According to r²SCAN, W_Hf in HfO2 [Pca21] (total magnetization (μB): 0 for q = +2, 1 for q = +1) (remark: this method missed its lab check) has a transition level above valence band (+2/+1) of 2.39 eV and a transition level below conduction band (+2/+1) of 2.55 eV.
At the r2SCAN+rVV10 level, a short-circuited Cu(001)/PbZr0.5Ti0.5O3(001)/Cu(001) capacitor with a tetragonal P4mm film (16 cation planes thick, ending in (Zr,Ti)O2 below and PbO above, ordered alloy, fcc Cu strained to fit the film, single domain, polarized toward the top interface, planes counted from the interface that the polarization points away from) (remark: not checked against measurements) shows a mean cation Bader charge in cation plane 13 of 2.46 e, a mean cation Bader charge in cation plane 14 of 1.40 e, a mean cation Bader charge in cation plane 15 of 2.47 e and a mean cation Bader charge in cation plane 16 of 0.96 e.
According to r²SCAN, O_P in ZB InP (charge 0, Td symmetry, local vibrational mode: the only one, 3-fold degenerate, in a phonon gap) (remark: may depend on the cell's size and k-points) has a share of the mode's kinetic energy (on the defect's O) of 0.92.
According to HSE06, a nearest-neighbor Va_N–Y_Al pair in wurtzite AlN (charge 0, spin 1/2, about Cs symmetry, nucleus: Al with 3 N at 1.86 to 1.93 Å, 2.98 Å from the atom with the most spin, mean of 2 alike) (remark: the isotropic part lacks core polarization) has an isotropic ²⁷Al hyperfine coupling a of 29.0 MHz and an axial ²⁷Al hyperfine coupling b (A∥ = a + 2b) of 6.22 MHz.
According to r2SCAN on r2SCAN+rVV10 geometries, a Cl atom (bonded to In; one of 3 alike) of intact adsorbed InCl3 on α-quartz SiO2(0001) with 9.7 geminal silanols per nm² (coverage 0.70 per nm²) has a Bader charge of Cl (ground state) of -0.58 e, a Bader charge of Cl (with the core hole, counting its charge) of 0.11 e, an adsorbate's gain of Bader electrons with the core hole (which overstates the charge transfer) of 0.09 and a range of the initial-state Cl 2p3/2 shifts over the like atoms (highest less lowest) of 0.22 eV.
According to PBEsol on HSE06 geometries, Te_O in monoclinic ZrO2 [P21/c] (charge -1, spin 1/2, on the O site with 3 Zr at a mean 2.09 Å, about C1 symmetry, nucleus: Zr with 7 O at 2.06 to 2.26 Å, 3.22 Å from the atom with the most spin) has a net spin on the atom (in its Voronoi cell) of 0.056 electrons.
At the optB88-vdW//rev-vdW-DF2 level, the reaction Ti(CH3)Cl3* + SiCl3* → Ti(CH3)Cl2* + SiCl4* on Si/Ti-terminated C54-TiSi2(131) (axes a < b < c) (remark: the same calculation in rev-vdW-DF2 missed its lab check; the saddle has no imaginary mode on a rigid slab) shows an activation barrier from the separately adsorbed reactants of 1.55 eV.
According to RPBE//rev-vdW-DF2, the SiH3CH3* → SiH2CH3* + H* step on Si-terminated TaSi2(10-12) at a CH3 precoverage of 7.9 nm⁻² (in-plane cell area 1.53 nm²) (remark: the surface itself rearranges; the layer rearranges into a higher form than its reference, and a lower one may exist; an adsorbed state may be short-lived; the layer has a lower arrangement that the search missed; counts from the reactant's rearranged layer; the top may be too high, as its layer is in a higher form than the reactant's; only an estimate, as no saddle converged) has a reverse activation barrier from the separately adsorbed products of 0.47 eV.
At the BEEF-vdW on rev-vdW-DF2 geometries level, an ordered monolayer of the phosphonic acid C6H7O3P (R-PO(OH)2 → RPO3H* + H*, R = phenyl, H* on a surface anion) on bare rutile SnO2(110) (3.11 molecules per nm², 2 per cell) (remark: this kind of calculation missed its lab check; sensitive to the slab's thickness; such changes were mostly too negative; a proton has passed between the heads, so the equation gives their average form) shows a change in work function on coating (the step in the vacuum level, with no band bending) of -1.72 eV.
According to rev-vdW-DF2, solid Pd(C7H5O2)2 (C7H5O2 has SMILES O=c1cccccc1[O-]) (crystalline molecular solid, P21/c symmetry, primitive-cell Z = 4) has a mean Pd-O bond length of 1.992 Å, a shortest intermolecular O-H contact of 2.28 Å, a shortest intermolecular C-C contact of 3.27 Å, a shortest intermolecular C-H contact of 2.72 Å and a shortest intermolecular Pd-Pd contact of 3.78 Å.
According to HSE06, Ti_Y in cubic Y2O3 [Ia-3] (energetically preferred configuration in each charge state) (remark: not checked against measurements) has a relaxation volume (charge 0) of -10.5 Å³.
At the r²SCAN level, diffusion of the pair of substitutional Ru and a vacancy on Ni sites along the Σ5 (310)[001] symmetric tilt grain boundary in CsCl-type NiAl (remark: not checked against measurements; a lower path may exist) shows a migration barrier (along [001]) of 2.68 eV, a migration barrier (along [1-30]) of 4.44 eV, a migration barrier in the easiest direction minus the bulk's of -0.85 eV and a migration barrier in the easiest direction minus the bulk's, plus the segregation energy of -1.24 eV.
According to r2SCAN on HSE06 geometries, Al on Ge's site next to a vacancy of O in rutile GeO2 [P42/mnm] (charge 0, spin 1/2, about C2v symmetry, nucleus: O with 3 Ge at 1.88 to 1.91 Å, 3.28 Å from the atom with the most spin, mean of 4 alike) (remark: this charge is never the stable one) has a quadrupole coupling eQVzz/h of ¹⁷O of 7.74 MHz and a net spin on the atom (in its Voronoi cell) of 0.007 electrons.
According to DD-r2SCAN, Y on Zr's site in ZrSiO4 [I41/amd] (net spin 2 μB at charge +1 and 1 μB at charge 0) has a mass-weighted displacement ΔQ between the charge states (+1/0) of 2.41 amu^½ Å and a largest displacement of an atom between the charge states (+1/0) of 0.17 Å.
According to transition-state theory on PBEsol with r2SCAN+rVV10's prefactor, an isolated In adatom at a close-packed step edge of Al(100) (remark: the same calculation in r2SCAN+rVV10 missed its lab check on barriers) has a rate per path of hopping on the terrace (25 °C) of 1.5e+07 s⁻¹, a rate per path of hopping on the terrace (100 °C) of 1.6e+08 s⁻¹, a rate per path of hopping on the terrace (250 °C) of 2.3e+09 s⁻¹ and a rate per path of hopping on the terrace (400 °C) of 1e+10 s⁻¹.
According to HSE06 (relaxed in HSE06), O at an interstitial site in a-InGaZnO4 (site whose relaxed q = 0 state is a peroxy group, bonds in Å: first O to Ga 1.88 and Zn 2.07, second O to Zn 2.00 and 2.22) (remark: a learned potential made the glass; not checked against measurements, and a related check on crystals missed; one site in one model; includes a lasting rearrangement of the glass; a lower form of another sort isn't counted) has a transition level below conduction band (0/-1) of 0.90 eV, a transition level below conduction band (-1/-2) of 1.50 eV, a transition level above valence band (0/-1) of 1.74 eV and a transition level above valence band (-1/-2) of 1.14 eV.
At the one-shot HSE06 on r2SCAN+rVV10 orbitals and geometries level, a free-standing (001) film of 6 cation layers cut from tetragonal (P42/nmc) Hf0.5Zr0.5O2 (indexed on a 3.6 × 3.6 × 5.2 Å cell, Hf and Zr in alternate planes, with 1 × (O replaced by 2 Cl) on each face per 26 Å² cell) (remark: not checked against measurements; it may have no barrier to the lower form; only metastable; the k-mesh can miss a band edge) shows a calculated band gap (counting any surface states) of 4.58 eV.
At the DD-r2SCAN level, a nearest-neighbor Zr_In–Zn_In pair in bixbyite In2O3 [Ia-3] (energetically preferred configuration in each charge state) (remark: its two charges lie on unlike sites or axes; not checked against measurements) shows a transition level above valence band (+1/0) of 1.02 eV, a pressure coefficient of the transition level's height above the valence band (+1/0) of -10 meV/GPa and a pressure coefficient of the transition level's depth below the conduction band (+1/0) of 46 meV/GPa.
According to ωB97M-V/SMD//B3LYP-D4, Si–O bond cleavage in Si(OSiH3)(OH)2-OSiH3 (a cluster model of SiO2) by H3PO4 in aqueous solution (no additional explicit H2O molecules, 1 mol/L etchant, associative route) (remark: this method missed its lab check) has a Gibbs energy barrier at 25 °C (largest rise from the reactants or any minimum reached first) of 78.5 kJ/mol, a log10 of the Eyring rate per bond in s⁻¹ (25 °C, 1 mol/L of etchant) of -1.0 and a log10 of the second-order Eyring rate constant per bond in L mol⁻¹ s⁻¹ (25 °C, dilute limit) of -1.0.
At the ωB97M-V/SMD//B3LYP-D4 level, H2O2 + GeF3(NH2) → NH3 + GeF3(OOH) (in water) (un-ionized molecules at 1 M in pure water, without explicit solvation) (remark: checked against only a few measurements) shows a Gibbs energy of reaction at 25 °C of 33.2 kJ/mol and an electronic energy of reaction of 30.7 kJ/mol.
According to r2SCAN+rVV10, antipolar orthorhombic (Pbca) ZrO2 with Be on 3.12% of the cation sites and compensating vacancies on 1.56% of the O sites (clamped to the polar phase's (111) plane at +2% biaxial strain, in its own lowest orientation, one quasi-random Zr31BeO63 cell) has a mean Bader charge of Be of 1.76 e, a mean Bader charge of Zr of 2.69 e and a mean Bader charge of O of -1.35 e.
According to RPBE//rev-vdW-DF2, Ir(CO)3 adsorbed on the Ir (100) facet (remark: the same calculation in rev-vdW-DF2 missed its lab check) has a formation energy (against Ir(s), CH4(g), H2O(g) and H2(g)) of 3.85 eV.
At the rev-vdW-DF2 level, O adatom on the Al-terminated (10-11) surface of Ni2Al3 shows a net Bader charge on the adsorbate of -1.78 e, a work function change on adsorption (one adsorbate per 1.21 nm²) of 0.03 eV and a highest harmonic wavenumber of the adsorbate of 468 cm-1.
According to r2SCAN on HSE06 geometries, N on As's site next to O on As's site in zinc-blende GaAs [F-43m] (charge 0, spin 1/2, about Cs symmetry, nucleus: N with 4 Ga at 2.03 to 2.07 Å, part of the defect, 2.07 Å from the atom with the most spin) (remark: this charge is never the stable one) has a quadrupole coupling eQVzz/h of ¹⁴N of -0.35 MHz and a net spin on the atom (in its Voronoi cell) of 0.087 electrons.
At the rev-vdW-DF2 level, a TiCl3 adsorbate on Al-terminated Al3Ti(110) bearing 10.7 C atoms nm⁻² (in-plane cell area 1.4 nm²) (remark: the surface itself rearranges; a ligand has nearly left the adsorbed molecule; the layer has a lower arrangement that the search missed; may include a further rebuilding of the surface) shows a shortest bond from adsorbate Ti to surface Al of 2.65 Å, a shortest bond from adsorbate Cl to surface Al of 2.19 Å and a longest Ti-Cl bond length within the adsorbate of 2.95 Å.
At the HSE06 ΔSCF on r2SCAN geometries level, a nearest-neighbor Si_Ga–Ca_Ga pair in wurtzite GaN (charge 0, atom: N with 1 Si at 1.72 Å, 2 Ga at 1.95 to 1.96 Å and 1 Ca at 2.26 Å, 1.7 Å from the defect) (remark: such values missed their lab check) shows a core-level N 1s binding-energy shift (relative to the perfect crystal) of -0.31 eV.
At the r²SCAN level, an O atom (bonded to 2 In and 2 Ga; 2.79 Å from the defect) at an O vacancy (charge 0; the missing O was bonded to 1 In and 2 Ga; nearest metals In at 1.6 Å, Ga at 1.8 Å, Ga at 2.1 Å, In at 2.9 Å and In at 3.6 Å) in amorphous 2:3:1 indium-gallium-zinc oxide (remark: not checked against measurements; a learned potential made the glass; with the core hole its sign may differ) shows an initial-state O 1s binding-energy shift (relative to its element's mean in the defect-free film) of 0.33 eV and an initial-state O 1s binding-energy shift (relative to the same atom without the defect) of 0.25 eV.
At the r²SCAN level, chlorine incorporated on the aluminum sublattice at the Σ5 (210) symmetric tilt grain boundary about [001] in CsCl-type RuAl (segregant areal density 0.84 nm^-2) (remark: not checked against measurements) shows a segregation energy from the same sort of site in bulk RuAl (negative if bound) (most stable site) of -1.14 eV.
According to RPBE//r2SCAN+rVV10, the etch step (*Ge)Ge(OH)3 + H2O(g) + NH3(g) → *GeH + Ge(OH)4(g) + NH3(g) (H2O breaking the last Ge-Ge back bond, with NH3 as the proton's relay; once the site has reacted with 2 H2O) on Ge(110), with one H on each top Ge atom (1.36 nm² cell) (remark: not checked against measurements; may include the relief of strain in an etched pit) has a reaction energy (from the separated reactants to the separated products) of -1.77 eV, a reaction energy (from the separated reactants to the adsorbed products, before desorption) of -1.40 eV and a desorption energy of both gaseous products of -0.36 eV.
At the ωB97X-D3(BJ) level, the vapor-phase oxidative addition (OA) step CoCl2 + N2H4 → Co(NH2)2Cl2 (remark: a ground state's spin is unsure) shows a Hirshfeld charge on the Co in the product of 0.32 e.
According to rev-vdW-DF2, the band of the symmetric N-H stretch of weakly hydrogen-bonded NH2 bonded to Si (2 modes per cell) at the reacting site after the step Ru(dmbd)(CO)3 → Ru(dmbd)(CO)2* + CO (dmbd = 2,3-dimethylbutadiene) on β-Si3N4(0001) with NH2 and NH coverages of 6.0 and 6.0 nm⁻² (in-plane cell area of 1.5 nm²) (remark: such values missed their lab check in r2SCAN+rVV10; the product may have lower forms) has a harmonic wavenumber (intensity-weighted mean) of 3409 cm-1.
According to PBEsol, polar orthorhombic (Pca21) HfO2 with Li on 6.25% of the cation sites and compensating vacancies on 4.69% of the O sites (stress-free, one quasi-random Hf30Li2O61 cell, uniform polarization reversal with oxygen crossing the cation planes, through Pbcm) (remark: the same calculation in r2SCAN+rVV10 missed its lab check; real films switch at far lower fields) has an intrinsic coercive field from the path's steepest slope (forward) of 22.1 MV/cm and an intrinsic coercive field from the path's steepest slope (backward) of 17.9 MV/cm.